DFT results

| formula | symmetry | method | unscreened intraband plasma energy [eV] | minimum unscreened plasma energy over polarizations [eV] | plasmonic FOM (−Re ε/Im ε) at 633 nm | solar absorptance at zero transmittance [%] | luminous transmittance of a 10 nm thick film [%] | width of the photon-energy range with hyperbolic dispersion [eV] |
|---|---|---|---|---|---|---|---|---|
| Pd6CuTe | C2/m, No. 12 | r²SCAN | 3.78 | 3.14 | 0.47 | 34 | 24 | 0.00 |